First-principles data

## AgZr2 (I4/mmm), (001) surface, 6.1 Å film
DFT-PBEsol results
surface energy per unit area: 2.43 J/m^2